{"formula": "BaTi2AlO", "sg": "P4/nmm", "xc": "r²SCAN", "remark": "the magnetic order is undecided", "net magnetic moment μ [μB per atom]": 0.00}
{"formula": "NaCuBeSnS4", "sg": "I-4", "xc": "r2SCANh", "net magnetic moment μ [μB per atom]": 0.00}